Computed values

Calculations on a substitutional Cd impurity at the C site in 4H-carborundum [No. 186] (at the 2b Wyckoff position with 4 Si nearest neighbours, average distance 1.88 Å) with DFT (r2SCAN) (remark: this charge state isn't settled) yield a Bader charge of the Cd atom (defect charge +2) of -0.46 e, a Bader charge of the Cd atom (defect charge +1) of -0.68 e and a Bader charge of the Cd atom (defect charge 0) of -0.83 e.

Calculations on substitutional Cd in α-germanium with DFT (r2SCAN) yield a Bader charge of the Cd atom (defect charge -1) of 0.14 e and a Bader charge of the Cd atom (defect charge -2) of 0.12 e.

Calculations on a substitutional Cd impurity at the Ga site in wurtzite gallium mononitride with DFT (r2SCAN) yield a Bader charge of the Cd atom (defect charge 0) of 1.03 e and a Bader charge of the Cd atom (defect charge -1) of 0.99 e.

Calculations on a substitutional Cd impurity at the Ta site in B-ditantalum pentoxide with DFT (r2SCAN) yield a Bader charge of the Cd atom (defect charge +3) of 1.41 e, a Bader charge of the Cd atom (defect charge +2) of 1.41 e, a Bader charge of the Cd atom (defect charge +1) of 1.41 e and a Bader charge of the Cd atom (defect charge -3) of 1.41 e.

Calculations on a top Cd atom (originally bonded to 7 F) carrying 1 Cl (the surface has 1 F fewer) on CdF2(111) surface (simulation cell with a 1.50 nm² cross-section parallel to the surface) with r²SCAN+rVV10 yield a Bader charge of the Cd atom of 1.48 e, an outward displacement of the Cd atom of 0.02 Å, a length of the Cd atom's shortest bond to the surface of 2.29 Å and a number of the Cd atom's remaining bonds to the surface of 6.